Simulation summary

Ni5InAl4 (P4/mmm) | DFT-r2SCAN | average Bader charge of Ni: -1.56 e | average Bader charge of In: 0.32 e | average Bader charge of Al: 1.87 e
La2Pd2SbP (No. 187) | DFT-r2SCAN | partial DOS of La 5d states at EF per eV and La atom: 0.55 | partial DOS of La 4f states at EF per eV and La atom: 0.041 | partial DOS of Pd 4d states at EF per eV and Pd atom: 0.063 | partial DOS of Sb 5s states at EF per eV and Sb atom: 0.002 | partial DOS of Sb 5p states at EF per eV and Sb atom: 0.082 | partial DOS of P 3p states at EF per eV and P atom: 0.095
BaCuAsF (No. 129) | DFT-r2SCAN | plasma energy: 3.37 eV | rms Fermi velocity ⟨v_F²⟩^(1/2): 5.15 ×10⁵ m/s | figure of merit ρ0λ: 22.5 ×10⁻¹⁶ Ω m² | minimum unscreened plasma frequency: 0.24 eV | maximum plasma energy ħω_p: 4.12 eV | resistivity × MFP along the best axis: 15.0 ×10⁻¹⁶ Ω m²
LaBiCu2O2S2 (No. 99) | DFT-r2SCAN | effective hole mass parallel to the ab plane: 1.5 mₑ